Simulation summary

Q: What does detailed balance with unit sticking on rev-vdW-DF2 give for adsorbed CH₃OH on Al/Ru-terminated RuAl(110) (remark: this method missed its lab check on binding energies)?
A: The log10 of the rate constant for desorption in s⁻¹ at 200 °C is 9.3, the log10 of the rate constant for desorption in s⁻¹ at 300 °C is 10.4 and the log10 of the rate constant for desorption in s⁻¹ at 400 °C is 11.2.

Q: What does detailed balance with unit sticking on RPBE//rev-vdW-DF2 give for adsorbed C₂H₂ on the Al/Cu-terminated (001) facet of the η2 phase of CuAl (lattice parameters a > c > b) (remark: the same calculation in rev-vdW-DF2 missed its lab check on binding energies)?
A: The log10 of the rate constant for desorption in s⁻¹ at 200 °C is 0.3, the log10 of the rate constant for desorption in s⁻¹ at 300 °C is 3.1 and the log10 of the rate constant for desorption in s⁻¹ at 400 °C is 5.1.

Task: estimate the detailed balance with unit sticking on optB88-vdW//rev-vdW-DF2 result for surface-bound NH₃ on aluminum-terminated Ni₂Al₃(10-11) (remark: the same calculation in rev-vdW-DF2 missed its lab check on binding energies).
Answer: log10 of the rate constant for desorption in s⁻¹ at 200 °C 4.3, log10 of the rate constant for desorption in s⁻¹ at 300 °C 6.1 and log10 of the rate constant for desorption in s⁻¹ at 400 °C 7.4

Task: estimate the detailed balance with unit sticking on rev-vdW-DF2 result for adsorbed SiCl₃F on Si/Ti-terminated Ti₅Si₃(0001) (remark: this method missed its lab check on binding energies; the program warned about an electronic state).
Answer: log10 of the rate constant for desorption in s⁻¹ at 200 °C -8.1, log10 of the rate constant for desorption in s⁻¹ at 300 °C -3.9 and log10 of the rate constant for desorption in s⁻¹ at 400 °C -0.9

Task: estimate the detailed balance with unit sticking on rev-vdW-DF2 result for AlF₂I adsorbate on D0₂₃-type ZrAl₃(110), Al termination (remark: this method missed its lab check on binding energies).
Answer: log10 of the rate constant for desorption in s⁻¹ at 200 °C -7.5, log10 of the rate constant for desorption in s⁻¹ at 300 °C -3.2 and log10 of the rate constant for desorption in s⁻¹ at 400 °C -0.2